Calculated properties

* Sr3Zn4Si4 [Immm]: r2SCAN ε_2 at 3 eV excluding the intraband (Drude) term 15, ε_2 at 5 eV excluding the intraband (Drude) term 7.4
* Y3Cu4Zn4 [Immm]: r2SCAN ε_2 at 3 eV excluding the intraband (Drude) term 8.4, ε_2 at 5 eV excluding the intraband (Drude) term 5.7
* PdAu5Zn4 [P4/mmm]: r2SCAN ε_2 at 3 eV excluding the intraband (Drude) term 7.5, ε_2 at 5 eV excluding the intraband (Drude) term 4.4
* Y6C2S [C2/m]: r2SCAN ε_2 at 0.5 eV excluding the intraband (Drude) term 34, ε_2 at 0.75 eV excluding the intraband (Drude) term 21, ε_2 at 1 eV excluding the intraband (Drude) term 17, ε_2 at 1.25 eV excluding the intraband (Drude) term 15, ε_2 at 1.5 eV excluding the intraband (Drude) term 12, ε_2 at 2 eV excluding the intraband (Drude) term 8.1
* MoCrAl [I4mm]: r2SCAN ε_2 at 3 eV excluding the intraband (Drude) term 24, ε_2 at 5 eV excluding the intraband (Drude) term 11
* Zr3Ga5 [Cmcm]: r2SCAN ε_2 at 0.5 eV excluding the intraband (Drude) term 43, ε_2 at 0.75 eV excluding the intraband (Drude) term 36, ε_2 at 1 eV excluding the intraband (Drude) term 32, ε_2 at 1.25 eV excluding the intraband (Drude) term 28, ε_2 at 1.5 eV excluding the intraband (Drude) term 24, ε_2 at 2 eV excluding the intraband (Drude) term 19
* CoNi3 [I4/mmm]: r2SCAN ε_2 at 3 eV excluding the intraband (Drude) term 13, ε_2 at 5 eV excluding the intraband (Drude) term 3.8
* Eu2VO4 [C2/m]: r2SCAN+U ε_2 at 0.5 eV excluding the intraband (Drude) term 14, ε_2 at 0.75 eV excluding the intraband (Drude) term 7.0, ε_2 at 1 eV excluding the intraband (Drude) term 4.4, ε_2 at 1.25 eV excluding the intraband (Drude) term 1.8, ε_2 at 1.5 eV excluding the intraband (Drude) term 0.97, ε_2 at 2 eV excluding the intraband (Drude) term 0.31
* TbNi3Ga2 [P6/mmm]: r2SCAN ε_2 at 3 eV excluding the intraband (Drude) term 11, ε_2 at 5 eV excluding the intraband (Drude) term 7.4
* Y3CuZn3 [C2/m]: r2SCAN ε_2 at 0.5 eV excluding the intraband (Drude) term 97, ε_2 at 0.75 eV excluding the intraband (Drude) term 59, ε_2 at 1 eV excluding the intraband (Drude) term 43, ε_2 at 1.25 eV excluding the intraband (Drude) term 30, ε_2 at 1.5 eV excluding the intraband (Drude) term 23, ε_2 at 2 eV excluding the intraband (Drude) term 15
* Ca2Pt4Sn3Bi [P-4m2]: r2SCAN ε_2 at 0.5 eV excluding the intraband (Drude) term 78, ε_2 at 0.75 eV excluding the intraband (Drude) term 53, ε_2 at 1 eV excluding the intraband (Drude) term 41, ε_2 at 1.25 eV excluding the intraband (Drude) term 26, ε_2 at 1.5 eV excluding the intraband (Drude) term 17, ε_2 at 2 eV excluding the intraband (Drude) term 12
* Fe3Ir4 [I4/mmm]: r2SCAN ε_2 at 0.5 eV excluding the intraband (Drude) term 133, ε_2 at 0.75 eV excluding the intraband (Drude) term 96, ε_2 at 1 eV excluding the intraband (Drude) term 72, ε_2 at 1.25 eV excluding the intraband (Drude) term 54, ε_2 at 1.5 eV excluding the intraband (Drude) term 38, ε_2 at 2 eV excluding the intraband (Drude) term 33